CaLaNi2C6 (Fm-3m) by DFT (PBEsol) -> calculated band gap 0.0 eV
SrCd4S5 (R-3m) by PET-OMAD-S (machine-learned potential) -> volume 21 Å³/atom
SnTe, atomically thin sheet by RPBE (remark: doubtful: the k-points may have missed a band edge, or a crossing of bands) -> ionization potential 3.8 eV
tetragonal perovskite BaTiO3 by DFT (PBE) -> calculated band gap 1.8 eV [experimental value: band gap 3.3 eV (perovskite, approximate)]